Simulation summary

Formula  Functional  Mo-Br distance to the leaving ligand in the reactant [Å]  Total Wiberg-Mayer bond order to the leaving ligand  Relaxed force constant of the bond that breaks [N/m]  Bader charge on the leaving ligand in the reactant [e]  Electronic dissociation energy to unrelaxed fragments [kJ/mol]
gas-phase reaction MoBr5 → MoBr4 + Br  PBE0-D3(BJ)  2.433  0.94  154  -0.38  208
gas-phase reaction MoOBr4 → MoOBr3 + Br  PBE0-D3(BJ)  2.439  0.89  161  -0.38  225